## CsCu₄S₃ in P4/mmm, point defect Ni_Cu, substitution level 1/16
SOGGA results
density of states within about 0.4 eV of the Fermi level: 0.545 states/eV per atom
spin polarisation near the Fermi level: -5.07 %
net spin moment of the cell: 1.274 μB
largest spin moment on one atom: 0.613 μB

## Ag₁₂In₂Sn in I4/m
r2SCAN results
density of states within about 0.4 eV of the Fermi level: 0.257 states/eV per atom
energy of mixing from Ag4In and Ag4Sn in the I4/m structure: -0.897 meV/atom

## GaGe2Sb in I-42d, neutral Li interstitial, 32-atom cell
PBEsol results
density of states within about 0.4 eV of the Fermi level: 0.203 states/eV per atom

## LiO₃Re in R3c, point defect V_Re×, 40-atom host supercell
r²SCAN+SOC results
density of states within about 0.4 eV of the Fermi level: 0.309 states/eV per atom